DFT results

Compound	Symmetry	System	Method	Bulk elastic modulus [GPa]	experiment
InAl2As3	Cmc21	-	DFT (PBE)	61	-
cubic SrO (strontium monoxide)	Fm3̄m, #225	using the BaO cell parameters	PET-OMAD-S (machine-learned potential)	28	unstrained SrO (rocksalt, Fm-3m): bulk modulus 86.7 GPa
cubic W (wolfram)	Im3̄m, #229	-	DFT (PBE)	305	bulk modulus 323 GPa (298 K)
orthorhombic Ag₃NbS₂Te₂	Cmm2, #35	-	PET-OMat-S (machine-learned potential)	43	-
wurtzite gallium(III) antimonide	-	-	BLYP	35	GaSb (F-43m): bulk modulus 56.5 GPa
rhombohedral Hg₂Cd₅S₆Te	R3m, #160	-	Stillinger-Weber (force field)	61	-
monoclinic W₂MoGe₂Si₄	Cm, #8	-	MACE-MPA-0 (machine-learned potential)	240	-
monoclinic FeCo₂Ni₃	P2/m, #10	-	MACE-MPA-0 (machine-learned potential)	209	-